Simulation summary

GaMnTi (P6₃/mmc, No. 194) | r2SCAN meta-GGA | elastic constant C11 238 GPa | elastic constant C12 71.6 GPa | elastic constant C13 35.5 GPa | elastic constant C33 199 GPa | elastic constant C44 48.8 GPa
AgBa₄O (Cmcm, No. 63) | r2SCAN meta-GGA | elastic constant C44 9.2 GPa | elastic constant C55 7.7 GPa | elastic constant C66 3.6 GPa
Mg₂Nb₂O₈Ta (P1̄, No. 2) | r2SCAN meta-GGA | elastic constant C44 94.6 GPa | elastic constant C55 84.1 GPa | elastic constant C66 96.2 GPa | elastic constant C14 -15.2 GPa | elastic constant C15 -12.8 GPa | elastic constant C16 -4.8 GPa
MoNiP (Pnma, No. 62) | r2SCAN meta-GGA | elastic constant C44 101 GPa | elastic constant C55 92.2 GPa | elastic constant C66 133 GPa
Ag2Au2Zn3 (C2/m) | r2SCAN meta-GGA | elastic constant C11 146 GPa | elastic constant C12 109 GPa | elastic constant C13 85.0 GPa | elastic constant C22 140 GPa | elastic constant C23 106 GPa | elastic constant C33 134 GPa
Ag₂F₈SrTi (P2/m, No. 10) | r2SCAN meta-GGA | elastic constant C46 -3.9 GPa
CaMg3SiN4 (I41/a) | r2SCAN meta-GGA | elastic constant C11 223 GPa | elastic constant C12 81.9 GPa | elastic constant C13 80.2 GPa | elastic constant C33 234 GPa | elastic constant C44 69.7 GPa | elastic constant C66 102 GPa
Ba3Cr2O8 (C2) | r2SCAN+U | elastic constant C46 -7.0 GPa
O₆Pt₂Zn (P3̄1m, No. 162) | r2SCAN meta-GGA | elastic constant C11 302 GPa | elastic constant C12 147 GPa | elastic constant C13 113 GPa | elastic constant C33 156 GPa | elastic constant C44 49.9 GPa | elastic constant C15 -29.4 GPa
Ni₅Sc₄Sr (P4/mmm, No. 123) | r2SCAN meta-GGA | elastic constant C11 142 GPa | elastic constant C12 70.8 GPa | elastic constant C13 58.8 GPa | elastic constant C33 170 GPa | elastic constant C44 33.9 GPa | elastic constant C66 45.2 GPa
Sm2Fe3Si5 (P4/mnc) | r2SCAN meta-GGA | elastic constant C11 272 GPa | elastic constant C12 42.9 GPa | elastic constant C13 71.4 GPa | elastic constant C33 201 GPa | elastic constant C44 108 GPa | elastic constant C66 97.1 GPa
GeTi₃ (Cmcm, No. 63) | r2SCAN meta-GGA | elastic constant C44 59.1 GPa | elastic constant C55 89.3 GPa | elastic constant C66 57.9 GPa
CaCuFeLaO₆ (Pc, No. 7) | r2SCAN+U | elastic constant C44 78.6 GPa | elastic constant C55 83.4 GPa | elastic constant C66 51.2 GPa | elastic constant C15 -1.0 GPa | elastic constant C25 5.0 GPa | elastic constant C35 -7.7 GPa
CsEuSe₃Zn (Cmcm, No. 63) | r2SCAN+rVV10 | elastic constant C11 54.8 GPa | elastic constant C12 17.1 GPa | elastic constant C13 9.4 GPa | elastic constant C22 32.5 GPa | elastic constant C23 11.6 GPa | elastic constant C33 68.3 GPa
In₂O₄₉P₁₂Si₂Ti₆ (R3̄, No. 148) | r2SCAN meta-GGA | elastic constant C11 152 GPa | elastic constant C12 33.2 GPa | elastic constant C13 57.5 GPa | elastic constant C33 112 GPa | elastic constant C44 53.5 GPa | elastic constant C14 -1.9 GPa
As₃La₂Rh₄Y (P4̄m2, No. 115) | r2SCAN meta-GGA | elastic constant C11 187 GPa | elastic constant C12 91.8 GPa | elastic constant C13 96.3 GPa | elastic constant C33 165 GPa | elastic constant C44 18.2 GPa | elastic constant C66 81.5 GPa
AsSe₄Ti (C2/m, No. 12) | r2SCAN+rVV10 | elastic constant C46 -15.7 GPa
SrCaAg2F6 (P21/c) | r2SCAN meta-GGA | elastic constant C11 74.7 GPa | elastic constant C12 63.7 GPa | elastic constant C13 40.2 GPa | elastic constant C22 109 GPa | elastic constant C23 46.1 GPa | elastic constant C33 83.4 GPa
BaGe₂MnS₆ (C2/c, No. 15) | r2SCAN meta-GGA | elastic constant C11 82.0 GPa | elastic constant C12 30.2 GPa | elastic constant C13 29.6 GPa | elastic constant C22 71.8 GPa | elastic constant C23 32.0 GPa | elastic constant C33 82.6 GPa
Fe₂Ni₅Zn (I4/mmm, No. 139) | r2SCAN meta-GGA | elastic constant C11 240 GPa | elastic constant C12 159 GPa | elastic constant C13 160 GPa | elastic constant C33 265 GPa | elastic constant C44 121 GPa | elastic constant C66 120 GPa
ordered Bi₂Te₁.₅S₁.₅ (R3m, No. 160) | r2SCAN+rVV10 | elastic constant C11 83.9 GPa | elastic constant C12 22.6 GPa | elastic constant C13 18.6 GPa | elastic constant C33 34.0 GPa | elastic constant C44 16.4 GPa | elastic constant C14 8.3 GPa
CuO₆TeTi (C2/c, No. 15) | r2SCAN meta-GGA | elastic constant C46 4.2 GPa
Sc4In5Ga2 (P2/m) | r2SCAN meta-GGA | elastic constant C44 64.9 GPa | elastic constant C55 29.6 GPa | elastic constant C66 67.6 GPa | elastic constant C15 -5.1 GPa | elastic constant C25 -1.2 GPa | elastic constant C35 8.1 GPa
Ge₃MgNi₄Y₂ (P4̄m2, No. 115) | r2SCAN meta-GGA | elastic constant C11 192 GPa | elastic constant C12 63.9 GPa | elastic constant C13 101 GPa | elastic constant C33 165 GPa | elastic constant C44 50.5 GPa | elastic constant C66 44.5 GPa